{"compound": "SrSnSe2", "space_group": "P4/mmm", "method": "DFT (LDA)", "remark": "doubtful: it includes the strain energy of another functional's geometry", "ΔE relative to Cm [meV/atom]": -6.68}
{"compound": "Pt2NiAgCo8", "space_group": "P2/m", "method": "HISS", "DOS within ~0.4 eV of EF [states/eV per atom]": 0.207, "spin polarisation near the Fermi level [%]": -25.85, "highest spin moment of any atom [μB]": 2.355}
{"compound": "CsLuCl2Br2", "space_group": "R3m", "system": "pressure: 1 GPa", "method": "r2SCAN+rVV10", "calculated smallest direct gap [eV]": 4.912}
{"compound": "Cd4HfSiO8", "space_group": "P2/m", "method": "evGW@r2SCAN", "calculated VBM–CBM gap [eV]": 2.91}
{"compound": "NiAuPd3Ag", "space_group": "P-6m2", "method": "PET-OMat-S (machine-learned potential)", "lowest Γ-point phonon frequency excluding acoustic modes (imaginary reported as negative) [1/cm]": -61.91}
{"compound": "Sr2ZrSnO6", "space_group": "P4/mmm", "method": "DFT (r2SCAN)", "E_onset (α = 10 μm⁻¹) [eV]": 5.108, "R(589 nm) [%]": 11.54, "optical constant n at 589 nm": 2.029, "k at 589 nm": 0.000, "optical constant n at 193 nm": 2.671, "k at 193 nm": 0.970}
{"compound": "Cu5Al6", "space_group": "Immm", "method": "HSE12s", "volume per atom [Å³ per atom]": 14.0}
{"compound": "CaLaCu2Si4", "space_group": "Amm2", "method": "DFT (r2SCAN)", "volume per atom [Å³ per atom]": 18.2}
{"compound": "Cu2TlAlSe4", "space_group": "Fmm2", "method": "B1WC", "calculated VBM–CBM gap [eV]": 0.37}
{"compound": "HfPo", "space_group": "P63/mmc", "method": "PET-MAD-S 1.6 (machine-learned potential)", "remark": "without LO-TO splitting", "top zone-centre optical mode [1/cm]": 133}
{"compound": "C26H26S2", "space_group": "P-1", "method": "DD-r2SCANH", "calculated VBM–CBM gap [eV]": 4.17}
{"compound": "AlIn2Ga2N5", "space_group": "Immm", "method": "DFT (PBEsol)", "volume per atom [Å³ per atom]": 10.6}